DFT results

| formula | space group | system | functional | remark | result |
|---|---|---|---|---|---|
| ordered K0.5Na0.5RuO3 | C2/c, no. 15 | - | HSE06 | not the ground state | magnetic moment 0.20 μB/atom |
| Pt2CuGa | I4/mmm | - | HSEsol | - | density of states within about 0.4 eV of the Fermi level 0.207 states/eV per atom |
| USb | Fm-3m, no. 225 | point defect Hf(U), substituted fraction x = 1/16 | r²SCAN | - | density of states within about 0.4 eV of the Fermi level 1.199 states/eV per atom; spin polarisation near the Fermi level 82.27 %; net spin moment of the cell 43.79 μB; largest spin moment on one atom 2.667 μB |
| NaH | Fm-3m | neutral H vacancy, 54-atom cell, H-rich | LDA | doubtful: it includes the strain energy of another functional's geometry | formation energy 1.36 eV |
| ordered In0.5Al0.5P0.5Sb0.5 | Cc, no. 9 | (010) facet, 8.5 Å thick film | HSE06 | - | ionization potential 5.45 eV |
| ordered MoS0.5SeTe0.5 | Pmn2_1, no. 31 | neutral point defect v(Te), cell size N_atoms = 24 | r2SCAN+rVV10 | - | computed widest gap near the Fermi level 0.338 eV; computed gap between filled and empty levels 0.338 eV |
| AlB2-type TaB2 | P6/mmm, no. 191 | point defect Ca(Ta), substituted fraction x = 1/24 | r²SCAN | - | lattice constant a 3.092 Å; lattice constant c 3.323 Å; mean distance from the doped site to its 12 nearest neighbours 2.461 Å; change in volume per atom 0.656 % |
| Ni2IrSc4 | R-3m, no. 166 | neutral point defect v(Sc) (7-fold site), 28-atom supercell, referenced to the pure elements | MACE-MPA-0 (machine-learned potential) | - | formation energy 2.69 eV |